First-principles data

reaction Ni(tmeda)Cl2* + Si* → Ni(tmeda)Cl* + SiCl* on Ni-terminated δ-Ni2Si(100) (axes b < a < c), tmeda: tetramethylethylenediamine | RPBE//rev-vdW-DF2 (remark: this method puts whole depositions too far uphill; the surface itself rearranges) | ΔEr (each adsorbed species calculated separately): -0.97 eV
Nb (space group Im-3m), vacancy-assisted diffusion of substitutional Ga on Nb sites, path: the lowest for long-range travel | PBEsol (remark: an unconfirmed saddle; this method missed its lab check) | lowest eigenvalue of the saddle-point elastic dipole tensor relative to the orientation-averaged ground state (positive for lattice expansion): -0.5 eV | ΔP2 (ΔP1 ≤ ΔP2 ≤ ΔP3), principal values of the saddle-point elastic dipole minus the orientation-averaged ground-state dipole, positive = expansive: 3.4 eV | highest principal value of the activation elastic dipole tensor (saddle point minus orientation-averaged ground state, positive for expansion): 3.4 eV
Li2ZnSi (space group P6_3/mmc), relaxed using the r2SCAN functional | r2SCAN + Boltzmann transport with a constant mean free path (remark: this method missed its lab check; the bands' parts of the mean Hall coefficient nearly cancel, so unequal scattering could change even its sign; so anisotropic that a polycrystal's value can lie far from the mean) | ordinary Hall coefficient R0 at 295 K in a weak field parallel to a (negative for electron-like carriers): -20.8 ×10⁻¹⁰ m³/C | RH (ordinary, B → 0, B ∥ c, T = 295 K, negative if electron-like): 21.8 ×10⁻¹⁰ m³/C | ordinary Hall coefficient R0 in the weak-field limit at 295 K, averaged over directions (negative for electron-like carriers): -6.58 ×10⁻¹⁰ m³/C
the hcp Ru(0001) / MnP-type PtSi(010) junction, listed from the bottom up, matched at 16:3 surface cells, strained by up to 2.5%, each crystal's close-packed rows turned from the last one's by 8° | r2SCAN + Landauer transport (remark: this method missed its lab check on sharp joins of pure metals; an idealized interface; a lower structure may exist) | area-specific resistance: 2.30 fΩ m² | mean electron reflection probability for incidence from the lower Ru: 84.4 % | mean electron reflection probability for incidence from the upper PtSi: 37.2 % | Landauer conductance per unit cross-sectional area: 0.2641 ×10¹⁵ S/m²
amorphous In-Ga-Zn oxide (In:Ga:Zn = 2:2:1), O atom (of a hydroxyl; neighbours Zn at 1.99 Å (which has 4 O), In at 2.12 Å (6 O), In at 2.55 Å (6 O); H at 0.985 Å; 0.98 Å from the defect) at interstitial H (charge +1; as a hydroxyl; nearest metals Zn at 2.5 Å, Zn at 2.7 Å, Ga at 2.8 Å, In at 2.8 Å and In at 2.9 Å) | HSE06 ΔSCF on r2SCAN geometries (remark: a learned potential made the glass; without the cell's charged background, about 0.2 eV higher per unit of positive charge) | oxygen 1s core-level binding energy minus its mean value in the film without defects: 1.25 eV
surface formed by adsorbing 0.9 Cl per nm² on clean NiSi(010) (Miller indices in the Pnma cell whose shortest axis is b), reaction HCl(g) → Cl(surface) + 1/2 H2(g), 1.13 nm^2 surface supercell | r2SCAN+rVV10 (remark: not checked against measurements; the starting surface has a lower form) | cumulative average reaction energy up to this coverage, starting from zero: -1.64 eV
bare Mo(110) surface, reaction CH3S* → CH3* + S* at a full inhibitor layer of methanethiol (bound by MeSH → CH3S* + ½ H2; 7.8 per nm²), simulation cell cross-section 1.54 nm² | transition-state theory on rev-vdW-DF2//r2SCAN+rVV10 (remark: r2SCAN+rVV10 missed its lab check on layers' densities and losses; the products may lie far above their lowest places) | log10 kr (reverse reaction, kr in s⁻¹) at 250 °C: 5.4
MeOH adsorbed on Si(100)-(2×1), with one F on each dimer atom, non-dissociative adsorption, θ = 0.85 nm⁻² | r2SCAN+rVV10 | deformation energy of the surface: 0.06 eV | deformation energy of the adsorbate: 0.01 eV | interaction energy of the deformed adsorbate and surface: -0.66 eV | nonlocal dispersion component of E_ads: -0.17 eV | change in zero-point energy upon adsorption: 0.06 eV | highest-frequency harmonic mode of the adsorbate: 3785 cm⁻¹
amorphous InGaZnO4 of low density (5.24 g/cm³), In atom (bonded to 5 O; 3.49 Å from the defect) at an O vacancy holding two H (charge +2; as one H on metal and a hydroxyl; the missing O was bonded to 2 Ga and 1 Zn; nearest metals Ga at 1.9 Å, Ga at 1.9 Å, Zn at 2.6 Å, In at 3.6 Å and Ga at 3.8 Å) | HSE06 on r2SCAN geometries (remark: such values missed their lab check, which had only other elements; a learned potential made the glass) | ¹¹⁵In nuclear quadrupole coupling constant (C_Q): -259 MHz
CsCl-type RuSi (space group Pm-3m) | PBEsol (remark: not checked against measurements) | specific Sharvin conductance, (001) plane: 0.452 ×10¹⁵ S/m² | specific Sharvin conductance, (110) plane: 0.449 ×10¹⁵ S/m² | specific Sharvin conductance, (111) plane: 0.453 ×10¹⁵ S/m² | average Sharvin conductance per unit area over all plane orientations: 0.450 ×10¹⁵ S/m²
third intermediate in the aqueous cleavage of the Si-N bond of Si(CH3)(NH2)2-NHSiH3 (a cluster model of SiCN) by HF with H3O⁺, 3 further explicit waters, etchant at 1 mol/L, its parts already together, associative path; at this point: adduct | ωB97M-V/SMD//B3LYP-D4 | Wiberg bond order (WBO) of the silicon–nitrogen bond to the leaving group: 0.44 | q_IAO(central Si): 1.72 e | IAO partial charge of the leaving nitrogen atom: -0.94 e | Si-F Wiberg bond order (new bond): 0.58
near-interface C dangling bond with three Si back-bonds at SiO2 on both polar faces of 4H-SiC, in model 3, interface 2 (SiO2 on the carbon face, (000-1), of 4H-SiC), 0.9 Å into the 4H-SiC | TASK (remark: one site in one model; the same calculation in HSE06 failed its lab check) | ε(0/-1) − E_VBM, 4H-SiC: 1.62 eV
amorphous Al2O3 with 7.2 OH/nm², reaction HfCpCl3 → Hf(C5H5)Cl2* + Cl* (with one of the surface's OH pulled off it and onto the Hf in the product's settled form; HfCpCl3 = trichloro(cyclopentadienyl)hafnium), simulation cell cross-section 1.11 nm² | optB88-vdW//r2SCAN+rVV10 (remark: not checked against measurements; one patch of a glass that a learned potential made; other bonds change too; the slab has a lower form) | reaction energy to the adsorbed products relative to the separated reactants (annealed surface): -1.42 eV
Li2Ga (space group Cmcm), geometry optimized at the r²SCAN level, axis convention c < a < b | r2SCAN + SOC | specific Sharvin conductance, (111) plane: 0.492 ×10¹⁵ S/m²
splitting of V(OH)2⁺ in vacuum into neutral V(OH) and the OH cation | ωB97M-V//ωB97X-D3(BJ) (remark: not checked against measurements) | reaction energy for dissociation at 0 K: 10.54 eV
surface of dried amorphous SiO2, with exposed Si atoms under strain and 1.4 free OH per square nanometre, Cl atom (bonded to Si of the surface) of reacted Si(nPr)Cl3 (split into C3H7Cl2Si (on O) and Cl (on Si)), 0.69 nm⁻² coverage | HSE06 ΔSCF on r2SCAN+rVV10 geometries (remark: its lab check passed, but had no case like this; one small patch, and a learned potential made the glass; the surface is metastable, as it has a lower form; other products may be lower) | Cl 2p3/2 XPS binding energy referred to the vacuum level of the surface before adsorption and calibrated to a single measured peak: 206.07 eV
gas-phase reaction MoOCl4 + NH3 → MoOCl3(NH2) + HCl | ωB97M-V | modulus of the imaginary harmonic frequency of the transition structure: 276 cm⁻¹ | N-H distance of the breaking bond at the TS: 1.180 Å | Mo-Cl distance of the breaking bond at the TS: 3.512 Å | length of the incipient Cl-H bond at the first-order saddle point: 1.659 Å | length of the incipient Mo-N bond at the first-order saddle point: 2.138 Å
Cu (space group Fm-3m), interstitial F at the dislocation whose line lies at 60° to its 1/2⟨110⟩ Burgers vector, b = 1/2⟨110⟩, line direction ⟨110⟩, slip plane (111), defect spacing of 7.6 Å along the line | PBEsol | bulk value of the shortest F bond length: 1.91 Å | q_Löwdin(F), bulk: -0.63 e
RuAl (space group Pm-3m), mode I cleavage on (111), interlayer spacing 0.86 Å at the cut, Ru termination on one face and Al on the other | r2SCAN+rVV10 on r2SCAN geometries (remark: not checked against measurements; r2SCAN probably overstates the clean faces' magnetism) | relaxed work of separation W_sep in the 1×1 surface cell (both surfaces combined): 6.55 J/m2 | unrelaxed work of separation (both surfaces combined): 6.87 J/m2 | maximum traction under rigid separation (estimated at the r2SCAN peak-traction opening): 37.7 GPa
a-InGaZnO (In:Ga:Zn = 2:1:3), H atom (neighbours Zn at 1.75 Å (which has 3 O), In at 2.11 Å (5 O), Zn at 2.20 Å (4 O); nearest O at 2.74 and 2.93 Å) at an O vacancy holding one H (charge 0; as H on metal; the missing O was bonded to 1 In and 3 Zn; nearest metals Zn at 1.9 Å, Zn at 2.2 Å, In at 2.2 Å, Zn at 2.4 Å and Zn at 3.2 Å) | r2SCAN (remark: a learned potential made the glass; it may ionize in a larger cell; this form is never the stable one in HSE06) | s contribution to the local spin moment in the PAW sphere: 0.004 electrons
gas-phase dissociative electron attachment e⁻ + Hdmamp → (CH3)2NCH2C(CH3)2 + OH⁻, parent molecule: 1-dimethylamino-2-methyl-2-propanol | r2SCAN-D4//ωB97X-D3(BJ) (remark: not checked against measurements) | thermodynamic threshold energy at 0 K: 2.09 eV
4H-SiC(0001), with one OH on each top Si atom, ordered monolayer of the aminosilane C22H49NSi (O-H* + R-SiMe2(NMe2) → O-SiMe2R* + HNMe2, R = octadecyl), 2.04 molecules per nm², 1 per cell | BEEF-vdW on rev-vdW-DF2 geometries (remark: this kind of calculation missed its lab check; on the hexagonally stacked one of this polytype's two terraces; such changes were mostly too negative) | work function shift ΔΦ on coating (vacuum-level step, excluding band bending): 0.00 eV
fourth transition state in the aqueous cleavage of the Si-N bond of Si(NH2)2(OH)-NHSiH3 (a cluster model of silicon nitride) by water (helped by H3PO4), 3 further explicit waters, etchant at 1 mol/L, associative path; at this point: H transfer | B3LYP-D4/C-PCM | d(Si–N) for the bond to the leaving group: 1.819 Å | imaginary-mode frequency νi (magnitude): 688 cm⁻¹
Mn substituting for Al at the Σ5 (310)[001] symmetric tilt grain boundary in L12 Al3Sc, 0.95 solute atoms per nm² | PBEsol (remark: not checked against measurements) | E_seg at the most stable site vs. the same site type in bulk Al3Sc (negative if bound): -1.32 eV